Relaxed structures from a DFT study of interstitial B at the Si core of the Frank partial of vacancy type in SiC (P63mc)

They can include metastable forms and reference structures, such as a clean host or a free molecule. Learned potentials proposed many of the starting structures, and made any amorphous part.

The defect in the perfect supercell (BC384Si384, charge +2, net moment 1 μB), relaxed in r2SCAN:
769
Lattice="15.992 -20.1532 0 15.992 20.1532 0 0 0 12.3107" pbc="T T T"
C 17.772 -15.727 -0.001
C 10.661 -13.223 0
C 15.992 -13.221 0
C 21.322 -13.226 0
Si 14.215 -12.586 -0.001
Si 19.549 -12.589 -0.001
C 8.884 -10.7 0
C 14.215 -10.697 0
C 19.546 -10.698 0
Si 10.66 -10.074 0
Si 15.992 -10.071 0
Si 21.324 -10.075 0
C 10.661 -8.187 0
C 15.992 -8.186 0
C 21.323 -8.188 0
Si 7.108 -7.56 0
Si 12.438 -7.555 0
Si 17.769 -7.554 0
Si 23.099 -7.559 0
C 7.106 -5.663 0
C 12.437 -5.662 0
C 17.769 -5.661 0
C 23.1 -5.663 0
Si 26.649 -5.051 -0.001
Si 5.332 -5.045 -0.001
Si 10.661 -5.039 0
Si 15.991 -5.037 0
Si 21.321 -5.04 0
C 5.325 -3.151 0.001
C 10.659 -3.15 0
C 21.324 -3.151 0
C 15.992 -3.15 0
Si 3.552 -2.532 0
Si 8.885 -2.521 0
Si 14.215 -2.519 0
Si 19.544 -2.52 0
C 3.524 -0.628 0.008
C 8.88 -0.626 0.001
C 14.214 -0.625 0
C 19.547 -0.625 0
Si 5.33 0.001 0.005
Si 10.662 -0.002 0
Si 15.992 -0.002 0
Si 21.32 -0.001 -0.001
C 5.325 1.887 0
C 10.659 1.886 0
C 15.992 1.886 0
C 21.323 1.887 0
C 26.652 1.89 0
Si 7.111 2.52 0
Si 12.438 2.517 0
Si 17.768 2.517 0
Si 23.095 2.521 -0.001
C 7.106 4.413 0
C 12.437 4.411 0
C 17.769 4.411 0
C 23.1 4.413 0
Si 5.334 5.042 -0.001
Si 10.662 5.035 0
Si 15.991 5.033 0
Si 21.32 5.037 0
Si 26.646 5.049 -0.001
C 10.661 6.924 0
C 15.992 6.923 0
C 21.323 6.924 0
Si 8.885 7.555 0
Si 14.215 7.551 0
Si 19.545 7.553 0
Si 24.873 7.561 0
C 8.884 9.45 0
C 14.215 9.447 0
C 19.547 9.448 0
Si 10.66 10.069 0
Si 15.993 10.065 0
Si 21.323 10.072 0
C 10.66 11.96 0
C 15.993 11.957 -0.001
C 21.323 11.962 0
Si 17.772 12.58 -0.001
C 17.773 14.478 -0.001
Si 14.223 17.559 0.013
C 30.268 -0.648 0.105
Si 15.104 -17.612 1.539
C 15.104 -15.734 1.539
Si 13.323 -15.1 1.539
Si 18.664 -15.099 1.539
C 13.327 -13.222 1.539
C 18.658 -13.22 1.539
Si 11.547 -12.589 1.539
Si 16.882 -12.586 1.539
C 11.55 -10.698 1.539
C 16.881 -10.697 1.539
C 22.211 -10.701 1.539
Si 7.995 -10.077 1.539
Si 13.326 -10.071 1.539
Si 18.658 -10.072 1.539
C 7.996 -8.188 1.539
C 13.326 -8.186 1.539
C 18.657 -8.186 1.539
C 23.988 -8.19 1.539
Si 9.773 -7.557 1.539
Si 15.103 -7.554 1.539
Si 20.434 -7.556 1.539
Si 25.763 -7.565 1.539
C 9.771 -5.662 1.539
C 15.103 -5.661 1.539
C 20.435 -5.662 1.539
C 25.765 -5.666 1.539
Si 7.997 -5.041 1.539
Si 13.326 -5.038 1.539
Si 18.657 -5.038 1.539
Si 23.985 -5.043 1.539
C 2.661 -3.158 1.539
C 7.992 -3.151 1.539
C 18.658 -3.15 1.539
C 23.989 -3.151 1.539
C 29.301 -3.18 1.539
C 13.326 -3.15 1.539
Si 6.219 -2.523 1.539
Si 11.55 -2.519 1.539
Si 16.88 -2.519 1.539
Si 22.207 -2.521 1.539
Si 27.527 -2.544 1.539
B 31.095 -0.883 1.539
C 0.764 -0.649 1.539
C 6.211 -0.626 1.539
C 11.548 -0.625 1.539
C 16.881 -0.625 1.539
C 22.211 -0.626 1.539
C 27.508 -0.634 1.539
Si 2.676 0.022 1.539
Si 7.997 -0.001 1.539
Si 13.327 -0.002 1.539
Si 18.656 -0.002 1.539
Si 23.98 0 1.539
Si 29.178 0.094 1.539
C 2.65 1.892 1.539
C 7.993 1.886 1.539
C 13.326 1.886 1.539
C 18.658 1.886 1.539
C 23.988 1.887 1.539
C 29.309 1.921 1.539
Si 4.451 2.525 1.539
Si 9.774 2.518 1.539
Si 15.103 2.517 1.539
Si 20.432 2.518 1.539
Si 25.755 2.527 1.539
C 4.439 4.414 1.539
C 9.771 4.412 1.539
C 15.103 4.411 1.539
C 20.435 4.412 1.539
C 25.765 4.417 1.539
Si 7.997 5.038 1.539
Si 13.326 5.034 1.539
Si 18.656 5.034 1.539
Si 23.983 5.041 1.539
C 7.995 6.925 1.539
C 13.326 6.923 1.539
C 18.658 6.923 1.539
C 23.988 6.927 1.539
Si 6.221 7.559 1.539
Si 11.55 7.552 1.539
Si 16.88 7.551 1.539
Si 22.209 7.557 1.539
C 11.549 9.448 1.539
C 16.881 9.447 1.539
C 22.211 9.451 1.539
Si 7.996 10.074 1.539
Si 13.326 10.066 1.539
Si 18.659 10.067 1.539
C 13.326 11.958 1.539
C 18.659 11.957 1.539
Si 15.104 12.578 1.539
Si 20.436 12.587 1.539
C 15.104 14.479 1.539
C 20.435 14.486 1.539
Si 13.318 15.078 1.539
Si 18.661 15.094 1.539
Si 16.867 17.558 1.539
C 30.268 -0.648 2.973
C 15.998 -18.232 3.087
Si 17.789 -17.604 3.087
C 17.772 -15.727 3.078
Si 15.995 -15.099 3.08
C 10.661 -13.223 3.078
C 15.992 -13.221 3.077
C 21.322 -13.226 3.077
Si 14.215 -12.586 3.078
Si 19.549 -12.589 3.078
C 8.884 -10.7 3.078
C 14.215 -10.697 3.078
C 19.546 -10.698 3.078
Si 10.66 -10.074 3.078
Si 15.992 -10.071 3.078
Si 21.324 -10.075 3.078
C 10.661 -8.187 3.078
C 15.992 -8.186 3.078
C 21.323 -8.188 3.078
Si 7.108 -7.56 3.078
Si 12.438 -7.555 3.078
Si 17.769 -7.554 3.078
Si 23.099 -7.559 3.078
C 7.106 -5.663 3.078
C 12.437 -5.662 3.078
C 17.769 -5.661 3.078
C 23.1 -5.663 3.078
Si 26.649 -5.051 3.079
Si 5.332 -5.045 3.078
Si 10.661 -5.039 3.078
Si 15.991 -5.037 3.078
Si 21.321 -5.04 3.078
C 5.325 -3.151 3.077
C 10.659 -3.15 3.078
C 21.324 -3.151 3.078
C 26.652 -3.154 3.079
C 15.992 -3.15 3.078
Si 3.552 -2.532 3.078
Si 8.885 -2.521 3.078
Si 14.215 -2.519 3.078
Si 19.544 -2.52 3.078
Si 24.869 -2.525 3.079
C 3.524 -0.628 3.07
C 8.88 -0.626 3.077
C 14.214 -0.625 3.078
C 19.547 -0.625 3.078
C 24.872 -0.627 3.08
Si 5.33 0.001 3.073
Si 10.662 -0.002 3.077
Si 15.992 -0.002 3.078
Si 21.32 -0.001 3.079
Si 26.628 0.006 3.088
C 5.325 1.887 3.077
C 10.659 1.886 3.078
C 15.992 1.886 3.078
C 21.323 1.887 3.078
C 26.652 1.89 3.078
Si 7.111 2.52 3.078
Si 12.438 2.517 3.078
Si 17.768 2.517 3.078
Si 23.095 2.521 3.079
Si 28.412 2.548 3.089
C 7.106 4.413 3.078
C 12.437 4.411 3.078
C 17.769 4.411 3.078
C 23.1 4.413 3.078
C 28.429 4.425 3.08
Si 5.334 5.042 3.079
Si 10.662 5.035 3.078
Si 15.991 5.033 3.078
Si 21.32 5.037 3.078
Si 26.646 5.049 3.079
C 10.661 6.924 3.078
C 15.992 6.923 3.078
C 21.323 6.924 3.078
Si 8.885 7.555 3.078
Si 14.215 7.551 3.078
Si 19.545 7.553 3.078
Si 24.873 7.561 3.078
C 8.884 9.45 3.078
C 14.215 9.447 3.078
C 19.547 9.448 3.078
Si 10.66 10.069 3.078
Si 15.993 10.065 3.078
Si 21.323 10.072 3.078
C 10.66 11.96 3.078
C 15.993 11.957 3.079
C 21.323 11.962 3.078
Si 12.436 12.58 3.08
Si 17.772 12.58 3.078
C 12.436 14.479 3.081
C 17.773 14.478 3.079
Si 15.997 15.077 3.085
C 16.001 16.973 3.093
Si 14.223 17.559 3.064
Si 16.063 -20.059 3.196
Si 15.104 -17.603 4.635
C 15.104 -15.727 4.619
Si 13.325 -15.099 4.62
Si 18.664 -15.103 4.621
C 13.327 -13.221 4.617
C 18.658 -13.222 4.617
Si 11.547 -12.589 4.617
Si 16.883 -12.587 4.617
C 11.55 -10.699 4.617
C 16.881 -10.697 4.617
C 22.211 -10.701 4.616
Si 7.996 -10.077 4.617
Si 13.326 -10.072 4.617
Si 18.658 -10.072 4.617
C 7.996 -8.189 4.617
C 13.326 -8.186 4.617
C 18.657 -8.186 4.617
C 23.988 -8.19 4.617
Si 9.773 -7.557 4.617
Si 15.103 -7.554 4.617
Si 20.434 -7.556 4.617
Si 25.763 -7.563 4.617
C 9.772 -5.662 4.616
C 15.103 -5.661 4.617
C 20.435 -5.662 4.617
C 25.765 -5.665 4.618
Si 7.997 -5.041 4.617
Si 13.326 -5.038 4.617
Si 18.657 -5.038 4.617
Si 23.985 -5.043 4.617
C 2.668 -3.155 4.619
C 7.993 -3.151 4.616
C 18.658 -3.15 4.617
C 23.989 -3.152 4.618
C 29.322 -3.158 4.615
C 13.326 -3.15 4.616
Si 6.22 -2.523 4.616
Si 11.55 -2.519 4.616
Si 16.88 -2.519 4.617
Si 22.208 -2.521 4.617
Si 27.543 -2.532 4.613
C 0.905 -0.634 4.645
C 6.209 -0.626 4.612
C 11.548 -0.625 4.616
C 16.881 -0.625 4.617
C 22.212 -0.626 4.618
C 27.565 -0.628 4.597
Si 2.688 0.006 4.631
Si 7.995 -0.001 4.614
Si 13.326 -0.002 4.616
Si 18.657 -0.002 4.617
Si 23.982 0 4.62
Si 29.314 0.021 4.625
C 2.667 1.891 4.619
C 7.993 1.887 4.616
C 13.325 1.886 4.616
C 18.658 1.886 4.617
C 23.989 1.887 4.617
C 29.328 1.891 4.605
Si 4.451 2.526 4.62
Si 9.774 2.518 4.616
Si 15.103 2.517 4.617
Si 20.432 2.518 4.617
Si 25.757 2.525 4.62
C 4.442 4.416 4.617
C 9.771 4.412 4.616
C 15.103 4.411 4.617
C 20.435 4.412 4.617
C 25.765 4.415 4.617
Si 7.998 5.038 4.617
Si 13.326 5.034 4.617
Si 18.656 5.034 4.617
Si 23.984 5.04 4.617
C 7.995 6.925 4.616
C 13.326 6.923 4.617
C 18.658 6.923 4.617
C 23.988 6.926 4.617
Si 6.221 7.559 4.617
Si 11.55 7.553 4.617
Si 16.88 7.551 4.617
Si 22.21 7.556 4.617
C 11.549 9.448 4.617
C 16.881 9.447 4.617
C 22.212 9.45 4.617
Si 7.996 10.074 4.617
Si 13.326 10.066 4.617
Si 18.659 10.068 4.617
C 13.326 11.957 4.618
C 18.659 11.959 4.618
Si 15.103 12.579 4.619
Si 20.436 12.589 4.617
C 15.103 14.478 4.62
C 20.435 14.487 4.617
Si 13.326 15.093 4.618
Si 18.662 15.101 4.619
Si 16.889 17.608 4.626
C 30.217 -0.628 6.136
C 15.995 -18.262 6.157
Si 17.776 -17.623 6.16
C 17.77 -15.735 6.156
Si 15.997 -15.101 6.159
C 10.662 -13.226 6.155
C 15.993 -13.221 6.156
C 21.323 -13.225 6.155
Si 14.215 -12.587 6.156
Si 19.549 -12.589 6.156
C 8.885 -10.701 6.155
C 14.215 -10.698 6.156
C 19.546 -10.698 6.155
Si 10.661 -10.074 6.156
Si 15.992 -10.071 6.155
Si 21.324 -10.075 6.155
C 10.661 -8.188 6.155
C 15.992 -8.186 6.155
C 21.323 -8.188 6.155
Si 7.109 -7.56 6.156
Si 12.438 -7.555 6.155
Si 17.769 -7.555 6.155
Si 23.099 -7.559 6.156
C 7.108 -5.664 6.155
C 12.437 -5.662 6.155
C 17.769 -5.662 6.155
C 23.1 -5.663 6.156
Si 5.334 -5.045 6.156
Si 10.662 -5.039 6.155
Si 15.991 -5.037 6.155
Si 21.321 -5.04 6.156
Si 26.652 -5.045 6.155
C 5.331 -3.153 6.156
C 10.66 -3.15 6.155
C 21.324 -3.151 6.156
C 26.659 -3.15 6.154
C 15.992 -3.15 6.155
Si 3.561 -2.526 6.158
Si 8.885 -2.521 6.155
Si 14.214 -2.519 6.155
Si 19.545 -2.52 6.156
Si 24.876 -2.523 6.155
C 3.558 -0.627 6.159
C 8.88 -0.625 6.154
C 14.214 -0.625 6.155
C 19.548 -0.625 6.156
C 24.889 -0.626 6.151
Si 0.005 0.007 6.175
Si 5.339 0.001 6.157
Si 10.661 -0.002 6.154
Si 15.991 -0.002 6.155
Si 21.322 -0.001 6.157
Si 26.659 0.001 6.155
C 5.331 1.888 6.156
C 10.659 1.887 6.155
C 15.992 1.886 6.155
C 21.324 1.887 6.156
C 26.659 1.886 6.153
Si 7.112 2.521 6.156
Si 12.438 2.517 6.155
Si 17.768 2.517 6.155
Si 23.096 2.52 6.156
Si 28.426 2.525 6.16
C 7.107 4.414 6.155
C 12.437 4.411 6.155
C 17.769 4.411 6.155
C 23.101 4.413 6.156
C 28.433 4.414 6.154
Si 5.335 5.042 6.156
Si 10.662 5.035 6.155
Si 15.991 5.033 6.155
Si 21.321 5.036 6.156
Si 26.651 5.043 6.156
C 10.661 6.924 6.155
C 15.992 6.923 6.155
C 21.324 6.924 6.155
Si 8.886 7.556 6.155
Si 14.215 7.551 6.156
Si 19.545 7.553 6.156
Si 24.875 7.559 6.155
C 14.215 9.447 6.156
C 19.547 9.448 6.156
C 8.884 9.451 6.155
Si 10.661 10.071 6.155
Si 15.993 10.066 6.156
Si 21.323 10.072 6.156
C 10.661 11.962 6.156
C 15.993 11.958 6.156
C 21.323 11.962 6.156
Si 12.437 12.586 6.156
Si 17.771 12.585 6.156
C 12.439 14.487 6.157
C 17.77 14.485 6.156
Si 15.995 15.099 6.157
C 15.994 16.997 6.157
Si 14.219 17.619 6.153
Si 15.105 -17.622 7.694
C 15.106 -15.735 7.694
Si 13.328 -15.107 7.694
Si 18.663 -15.106 7.694
C 13.327 -13.225 7.694
C 18.658 -13.223 7.694
Si 11.548 -12.591 7.694
Si 16.883 -12.586 7.694
C 11.55 -10.7 7.694
C 16.881 -10.697 7.694
C 22.211 -10.7 7.694
Si 7.996 -10.078 7.694
Si 13.326 -10.072 7.694
Si 18.658 -10.072 7.694
C 7.996 -8.19 7.694
C 13.326 -8.187 7.694
C 18.657 -8.186 7.694
C 23.989 -8.189 7.694
Si 9.773 -7.557 7.694
Si 15.103 -7.554 7.694
Si 20.434 -7.556 7.694
Si 25.764 -7.562 7.694
C 9.773 -5.663 7.694
C 15.103 -5.661 7.694
C 20.434 -5.662 7.694
C 25.767 -5.663 7.694
Si 7.998 -5.041 7.694
Si 13.326 -5.038 7.694
Si 18.656 -5.038 7.694
Si 23.987 -5.042 7.694
C 2.666 -3.153 7.694
C 7.996 -3.152 7.694
C 18.658 -3.15 7.694
C 23.992 -3.15 7.694
C 13.325 -3.15 7.694
C 29.324 -3.15 7.694
Si 6.224 -2.522 7.694
Si 11.549 -2.519 7.694
Si 16.879 -2.519 7.694
Si 22.211 -2.521 7.694
Si 27.543 -2.526 7.694
C 0.892 -0.628 7.694
C 6.22 -0.626 7.694
C 11.546 -0.625 7.694
C 16.881 -0.625 7.694
C 22.219 -0.625 7.694
C 27.55 -0.627 7.694
Si 2.674 0.002 7.694
Si 8 -0.001 7.694
Si 13.326 -0.002 7.694
Si 18.656 -0.002 7.694
Si 23.993 -0.001 7.694
Si 29.315 0.002 7.694
C 2.667 1.889 7.694
C 7.995 1.887 7.694
C 13.325 1.886 7.694
C 18.658 1.886 7.694
C 23.992 1.886 7.694
C 29.324 1.886 7.694
Si 4.449 2.524 7.694
Si 9.775 2.519 7.694
Si 15.103 2.517 7.694
Si 20.432 2.518 7.694
Si 25.763 2.521 7.694
C 4.443 4.415 7.694
C 9.772 4.412 7.694
C 15.103 4.411 7.694
C 20.435 4.412 7.694
C 25.768 4.412 7.694
Si 7.999 5.038 7.694
Si 13.326 5.034 7.694
Si 18.656 5.034 7.694
Si 23.986 5.039 7.694
C 7.996 6.926 7.694
C 13.326 6.923 7.694
C 18.658 6.923 7.694
C 23.989 6.925 7.694
Si 6.222 7.56 7.694
Si 11.55 7.553 7.694
Si 16.881 7.551 7.694
Si 22.21 7.556 7.694
C 11.55 9.449 7.694
C 16.882 9.447 7.694
C 22.212 9.45 7.694
Si 7.997 10.075 7.694
Si 13.327 10.068 7.694
Si 18.658 10.069 7.694
C 13.327 11.96 7.694
C 18.658 11.96 7.694
Si 15.104 12.584 7.694
Si 20.436 12.59 7.694
C 15.104 14.485 7.694
C 20.435 14.487 7.694
Si 13.328 15.104 7.694
Si 18.661 15.105 7.694
Si 16.886 17.623 7.694
C 15.995 -18.262 9.232
Si 17.776 -17.623 9.228
C 17.77 -15.734 9.233
Si 15.997 -15.101 9.229
C 10.662 -13.226 9.233
C 15.993 -13.221 9.232
C 21.323 -13.225 9.233
Si 14.215 -12.587 9.232
Si 19.549 -12.589 9.232
C 8.885 -10.701 9.233
C 14.215 -10.698 9.233
C 19.546 -10.698 9.233
Si 10.661 -10.074 9.233
Si 15.992 -10.071 9.233
Si 21.324 -10.075 9.233
C 10.661 -8.188 9.233
C 15.992 -8.186 9.233
C 21.323 -8.188 9.233
Si 7.109 -7.56 9.233
Si 12.438 -7.555 9.233
Si 17.769 -7.555 9.233
Si 23.099 -7.559 9.233
C 7.108 -5.664 9.233
C 12.437 -5.662 9.233
C 17.769 -5.662 9.233
C 23.1 -5.663 9.232
Si 5.334 -5.045 9.232
Si 10.662 -5.039 9.233
Si 15.991 -5.037 9.233
Si 21.321 -5.04 9.233
Si 26.652 -5.045 9.233
C 5.331 -3.153 9.232
C 10.66 -3.15 9.233
C 21.324 -3.151 9.232
C 26.659 -3.15 9.235
C 15.992 -3.15 9.233
Si 3.561 -2.526 9.23
Si 8.885 -2.521 9.233
Si 14.214 -2.519 9.233
Si 19.545 -2.52 9.232
Si 24.876 -2.523 9.234
C 3.558 -0.627 9.23
C 8.88 -0.625 9.235
C 14.214 -0.625 9.233
C 19.548 -0.625 9.232
C 24.889 -0.626 9.237
Si 0.005 0.007 9.213
Si 5.339 0.001 9.231
Si 10.661 -0.002 9.234
Si 15.991 -0.002 9.233
Si 21.322 -0.001 9.232
Si 26.659 0.001 9.233
C 5.331 1.888 9.232
C 10.659 1.887 9.233
C 15.992 1.886 9.233
C 21.324 1.887 9.232
C 26.659 1.886 9.235
Si 7.112 2.521 9.232
Si 12.438 2.517 9.233
Si 17.768 2.517 9.233
Si 23.096 2.52 9.232
Si 28.426 2.525 9.229
C 7.107 4.414 9.233
C 12.437 4.411 9.233
C 17.769 4.411 9.233
C 23.101 4.413 9.232
C 28.433 4.414 9.234
Si 5.335 5.042 9.232
Si 10.662 5.035 9.233
Si 15.991 5.033 9.233
Si 21.321 5.036 9.233
Si 26.651 5.043 9.233
C 10.661 6.924 9.233
C 15.992 6.923 9.233
C 21.324 6.924 9.233
Si 8.886 7.556 9.233
Si 14.215 7.551 9.233
Si 19.545 7.553 9.233
Si 24.875 7.559 9.233
C 14.215 9.447 9.233
C 19.547 9.448 9.233
C 8.884 9.451 9.233
Si 10.661 10.071 9.233
Si 15.993 10.066 9.232
Si 21.323 10.072 9.233
C 10.661 11.962 9.233
C 15.993 11.958 9.232
C 21.323 11.962 9.233
Si 12.437 12.586 9.232
Si 17.771 12.585 9.232
C 12.439 14.487 9.232
C 17.77 14.485 9.232
Si 15.995 15.099 9.231
C 15.994 16.997 9.231
Si 14.219 17.619 9.235
C 30.217 -0.628 9.252
C 0.905 -0.634 10.744
Si 15.104 -17.603 10.753
C 15.104 -15.727 10.77
Si 13.325 -15.099 10.769
Si 18.664 -15.103 10.768
C 13.327 -13.221 10.771
C 18.658 -13.221 10.771
Si 11.547 -12.589 10.771
Si 16.883 -12.587 10.771
C 11.55 -10.699 10.772
C 16.881 -10.697 10.772
C 22.211 -10.701 10.772
Si 7.996 -10.077 10.772
Si 13.326 -10.072 10.771
Si 18.658 -10.072 10.772
C 7.996 -8.189 10.772
C 13.326 -8.186 10.772
C 18.657 -8.186 10.772
C 23.988 -8.19 10.772
Si 9.773 -7.557 10.772
Si 15.103 -7.554 10.772
Si 20.434 -7.556 10.772
Si 25.763 -7.563 10.771
C 9.772 -5.662 10.772
C 15.103 -5.661 10.772
C 20.435 -5.662 10.772
C 25.765 -5.665 10.771
Si 7.997 -5.041 10.772
Si 13.326 -5.038 10.772
Si 18.657 -5.038 10.772
Si 23.985 -5.043 10.771
C 2.668 -3.155 10.77
C 7.993 -3.151 10.772
C 18.658 -3.15 10.771
C 23.989 -3.152 10.771
C 29.322 -3.158 10.773
C 13.326 -3.15 10.772
Si 6.22 -2.523 10.772
Si 11.55 -2.519 10.772
Si 16.88 -2.519 10.772
Si 22.208 -2.521 10.771
Si 27.543 -2.532 10.775
C 6.209 -0.626 10.776
C 11.548 -0.625 10.772
C 16.881 -0.625 10.771
C 22.212 -0.626 10.771
C 27.565 -0.628 10.791
Si 2.688 0.006 10.757
Si 7.995 -0.001 10.774
Si 13.326 -0.002 10.772
Si 18.657 -0.002 10.771
Si 23.982 0 10.769
Si 29.314 0.021 10.763
C 2.667 1.891 10.77
C 7.993 1.887 10.772
C 13.325 1.886 10.772
C 18.658 1.886 10.771
C 23.989 1.887 10.771
C 29.328 1.891 10.783
Si 4.451 2.526 10.768
Si 9.774 2.518 10.772
Si 15.103 2.517 10.772
Si 20.432 2.518 10.771
Si 25.757 2.525 10.769
C 4.442 4.416 10.771
C 9.771 4.412 10.772
C 15.103 4.411 10.772
C 20.435 4.412 10.772
C 25.765 4.415 10.771
Si 7.998 5.038 10.772
Si 13.326 5.034 10.772
Si 18.656 5.034 10.772
Si 23.984 5.04 10.771
C 7.995 6.925 10.772
C 13.326 6.923 10.772
C 18.658 6.923 10.772
C 23.988 6.926 10.772
Si 6.221 7.559 10.772
Si 11.55 7.553 10.772
Si 16.88 7.551 10.772
Si 22.21 7.556 10.772
C 11.549 9.448 10.772
C 16.881 9.447 10.771
C 22.212 9.45 10.772
Si 7.996 10.074 10.772
Si 13.326 10.066 10.771
Si 18.659 10.068 10.771
C 13.326 11.957 10.771
C 18.659 11.959 10.771
Si 15.103 12.579 10.77
Si 20.436 12.589 10.771
C 15.103 14.478 10.768
C 20.435 14.487 10.771
Si 13.326 15.093 10.77
Si 18.662 15.101 10.77
Si 16.889 17.608 10.762
Si 16.062 -20.059 12.192
C 15.998 -18.232 12.302
Si 17.789 -17.604 12.301
Si 15.995 -15.099 12.309
C 26.652 -3.154 12.309
Si 24.869 -2.525 12.309
C 24.872 -0.627 12.309
Si 26.628 0.006 12.301
Si 28.412 2.548 12.3
C 28.429 4.425 12.309
Si 12.436 12.58 12.309
C 12.436 14.479 12.307
Si 15.997 15.077 12.304
C 16.001 16.973 12.295
